Simulation summary

According to ωB97M-V//ωB97X-D3(BJ), gaseous YBr2 (name: yttrium dibromide) has an Y 5s AO contribution to the ionized MO (vertical ionization) of 60 %, an Y 4d AO contribution to the ionized MO (vertical ionization) of 24 %, a proportion of the orbital vacated on vertical ionisation lying outside the occupied shells of the free atoms of 14 % and an rms radius of the orbital vacated by ionization without geometry relaxation of 1.9 Å. According to B3LYP-D4/C-PCM with 12 explicit outer waters, the aqueous [SbF4(H2O)]⁻ ion (square pyramidal, singlet) has an average antimony–fluorine bond length of 2.095 Å, a Sb–water bond distance (avg.) of 2.489 Å, a number of hydrogen bonds accepted from the solute by outer-shell water molecules of 2 and a total number of HBs accepted from the outer solvating waters of 8. According to scalar-relativistic r²SCAN, a neutral Hf atom interacting with a neutral Re atom in vacuum (lowest-energy electronic solution found, interaction potential in units of the bare nucleus–nucleus Coulomb energy) (remark: not checked against measurements) has a screening function φ(0.45 Å) of 0.0414, a screening function φ(0.5 Å) of 0.0323, a screening function φ(0.6 Å) of 0.0196, a screening function φ(0.7 Å) of 0.0123, a screening function φ(0.8 Å) of 0.00788 and a screening function φ(0.9 Å) of 0.00510. According to RPBE//rev-vdW-DF2, scission of surface-bound CHCHO into surface-bound HCO and CH on Pt(111) has an ETS − EIS, with the adsorbed reactant as initial state of 0.92 eV. According to PBEsol ΔSCF on r²SCAN+rVV10 geometries, an N atom (bonded to 2 C and Ti, and to Si of the surface) of intact adsorbed Ti(NMe2)4 on amorphous Si3N4 with 4.3 NH2 and 4.3 NH per nm² (coverage 0.86 per nm²) (remark: its lab check passed, but had no case like this; one small patch, and a learned potential made the glass; the surface is metastable, as it has a lower form; partly dissociated, with a bond stretched by over 18%; a bond of the surface opens) has a N 1s binding energy (referenced to the vacuum level of the adsorbate-free surface, calibrated to one measured line) of 403.49 eV and a N 1s chemical shift referenced to the substrate's own N 1s line of 2.33 eV. At the r²SCAN+rVV10 level, the noncentrosymmetric orthorhombic Pca2₁ polymorph of ZrO2 (epitaxially strained to the (001) plane of the polar phase at +2% biaxial strain, in its own lowest-energy orientation) (remark: not checked against measurements) shows a minimum pseudocubic lattice parameter of 5.000 Å, an intermediate pseudocubic lattice constant of 5.162 Å and a longest pseudocubic lattice parameter of 5.376 Å. According to DFT-r2SCAN, wz-AlN:Mg,Sn with 25% Mg and 25% Sn as percentages of all cation sites (σ = 0, monodomain, single SQS configuration, Al24Mg12Sn12N48) (remark: not checked against measurements) has a piezoelectric stress constant e33 of 1.53 C m⁻², a piezoelectric stress constant e31 of -0.60 C m⁻², a piezoelectric stress constant e15 of -0.37 C m⁻² and an e31,eff of a substrate-clamped thin film of -1.11 C m⁻². According to r²SCAN+rVV10, Co_6 adsorbed on O-for-N substituted TiN(111) (the next N layer fully replaced by O) (lowest-energy geometry found, no chemical reaction with the support) (remark: this method missed its lab check; an idealized termination) has an energy gain per atom on clustering of isolated adatoms (positive if clustering is favorable) of 0.29 eV, an energy cost of splitting off one atom as an isolated adatom of 0.79 eV, a per-atom atomisation energy of the adsorbed cluster into gas-phase atoms, leaving the clean slab of 3.15 eV and a ΔE of fission into supported clusters of size 4 and 2 of 1.56 eV. At the optB88-vdW//rev-vdW-DF2 level, atomic Ru adsorbed on Ru(0001) (remark: the same calculation in rev-vdW-DF2 missed its lab check) shows a formation energy with respect to Ru(s) of 1.26 eV. According to DFT-r2SCAN, a Zn atom (neighbours O at 1.91, 1.93 and 1.95 Å; nearest metal In at 2.92 Å; 2.03 Å from the defect) at an O vacancy (charge +1; the missing O was bonded to 1 In and 3 Zn; nearest metals Zn at 2.0 Å, In at 2.1 Å, Zn at 2.2 Å, Zn at 2.5 Å and Zn at 3.4 Å) in a-InGaZnO4 (remark: not checked against measurements; a learned potential made the glass; it may ionize in a larger cell; the isotropic part lacks core polarization; this form is never the stable one in HSE06) has an isotropic HFCC of ⁶⁷Zn of 49.2 MHz, a smallest-magnitude ⁶⁷Zn A-tensor principal component of 46.1 MHz, a ⁶⁷Zn hyperfine tensor eigenvalue of second-largest magnitude of 48.0 MHz and a principal value of A(⁶⁷Zn) with the largest magnitude of 53.4 MHz. At the RPBE level, an ordered alloy with Mn on 1 of 8 Al sites in AlN [P63mc] (wurtzite structure, neutral Al7MnN8 cell of symmetry P3m1, in tension along [0001], other stresses relaxed) (remark: not checked against measurements; earlier instabilities weren't tested) shows an ideal tensile strength (first maximum of the true stress) of 32.3 GPa, an engineering tensile strain at peak stress of 15.6 % and a change in ideal tensile strength relative to the pure host of -9.0 %. According to PBE0-D3(BJ), the gas-phase reaction ZnEt2 + H2O → ZnEt(OH) + C2H6 has an imaginary frequency of the transition state (absolute value) of 1351 cm⁻¹, a breaking O-H bond length in the transition state of 1.225 Å, a breaking Zn-C bond length in the transition state of 2.193 Å, a C-H distance of the forming bond at the TS of 1.436 Å and a Zn-O distance of the forming bond at the TS of 2.018 Å. According to r²SCAN on r²SCAN+rVV10 geometries, a C atom (bonded to O, and to Al of the surface) of intact adsorbed CO on adsorbate-free Al (111) facet (θ = 0.91 nm⁻²) has a ground-state Bader charge of C of 0.64 e, a Q_Bader of C (final state, incl. core-hole charge) of -0.02 e and a core-hole-induced increase in the adsorbate's Bader electron count (overestimates CT) of 1.12. According to DD-r²SCAN, the Nb(Hf)–V(O) pair in monoclinic HfO2 [P21/c] (O site type: 4 × Hf at mean 2.20 Å, spin polarization 1 μB at q = -2 and 2 μB at q = -3, metastable minimum used for q = -3) (remark: such barriers missed their lab check, and real ones can be far lower) has a classical barrier for electron capture at charge state -2 (configuration-coordinate diagram) of 0.07 eV. At the HISS level, a near-interface dangling-bond defect on a Si atom bonded to two other Si atoms and one O, in Al-doped HfO2/SiO2 on (001) silicon (0.6 Å into the Si from interface 1, the upper (001) face of Si against SiO2, Fermi level at the VBM of Si, against H2 molecules) (remark: one site in one model; not checked against measurements) shows a formation energy in charge state +1, referenced to the H-passivated site of 1.03 eV, a formation energy in charge state 0, referenced to the H-passivated site of 1.45 eV and a formation energy in charge state -1, referenced to the H-passivated site of 3.01 eV. At the r²SCAN ΔSCF on r²SCAN+rVV10 geometries level, a C atom (in C2H6N; bonded to 3 H and N; C-N 1.45 Å) of the adsorbed product of the step Hf(NMe2)4 → Hf(NMe2)3* + NMe2* on clean wurtzite ZnO(10-10) (θ = 0.75 nm⁻²) (remark: not checked against measurements; the product may have lower forms) shows a C 1s BE shift from C attached to 3 H and one N in TDMAHf vapor of -1.11 eV, an initial-state term of ΔEB(C 1s), referenced to C coordinated to 3 H and N in the free Hf(NMe₂)₄ molecule of 0.01 eV and a part of the C 1s core-level shift arising from screening of the core hole, referenced to C bonded to 3 H and N in tetrakis(dimethylamino)hafnium vapor of -1.12 eV.